r2SCAN+rVV10 predicts that a C atom (bonded to 2 H and 2 C; one of 2 alike) of intact adsorbed Ru(EtCp)2 on pristine monoclinic HfO2(-111) (coverage 0.76 per nm²) has a smallest bond length d(C–H) of 1.09 Å, a longest C–H bond length of 1.10 Å, a shortest C–C bond length of 1.50 Å, a longest C-C bond distance of 1.52 Å and a vertical position with respect to the top non-H surface atom prior to adsorption of 3.6 Å.

r2SCAN-D4//ωB97X-D3(BJ) predicts that the gas-phase dissociative electron attachment e⁻ + GeOI2 → GeOI + I⁻ (remark: not checked against measurements) has a 0 K thermochemical limit for the reaction of -0.97 eV.